DFT results

Crystal	Space group	System	Method	Remark	Highest-frequency Γ mode without LO–TO splitting [cm^-1]
cubic Ag1 Cu2 Ru1	F-43m	-	DFT-HSE06	without LO-TO splitting	202
ZrNbN2	P4/mmm	+3.38% shear strain between [110] and [001]	DFT-r2SCAN	without LO-TO splitting	518
rhombohedral Br6 Na1 Rh1	R-3	-	DFT-PBEsol	without LO-TO splitting	239
rhombohedral Se1 Te2 Ti3	R32	-	HISS	without LO-TO splitting	304